compound; case; method; QTAIM atomic charge of O in the ground state [e]; defect-induced change in the Bader charge on oxygen [e]
monoclinic HfO₂; Zr at the Hf position complexed with La at the Hf position, charge -1, atom: O with 1 Zr at 1.97 Å, 1 Hf at 2.07 Å and 1 La at 2.26 Å, 2.0 Å from the defect; r2SCAN; -1.28; 0.01